DFT results

formula  symmetry  system  theory  low-frequency dielectric constant
MgZnBr4  P2/m  constrained to the MgZnCl4 lattice  PBE+D3(BJ)  8.0